First-principles data

| formula | symmetry | system | functional | remark | photodiode f_3dB [GHz] | saturation photocurrent density [A/cm²] |
|---|---|---|---|---|---|---|
| ilmenite-type CuO3V | R-3 | wavelength: 1000, thickness: 2500, diameter: 30, bias: 5, gap: HSE06, bands: semilocal | a photodiode's simulation (drift-diffusion, with HSE06's gap and AMSET on r2SCAN+U's bands) | for evenly absorbed light, since the calculation absorbs none | 0.21 | 105.7 |